Computed values

initially bare Al(111), after adsorbing 1.2 Br per nm², 0.83 nm² cell by r2SCAN+rVV10 (remark: from a provisional projection) → mean ICOHP for Br-Al pairs where the added Br binds to 1 Al -5.35 eV, average Br–Al ICOBI of added Br atoms coordinated to 1 Al 0.72
(0001) surface of AlN, three quarters of its topmost aluminum atoms capped by NH2 and the remainder by NH3, after exchanging 3.0 NH2 per square nanometer for bromine, 1.00 nm² slab cell by r2SCAN+rVV10 (remark: a rebuilt layer, which a real surface needn't reach; from a provisional projection; the polar slab has an unscreened field) → mean ICOHP for Br-Al pairs where the added Br binds to 1 Al -5.92 eV, average Br–Al ICOBI of added Br atoms coordinated to 1 Al 0.77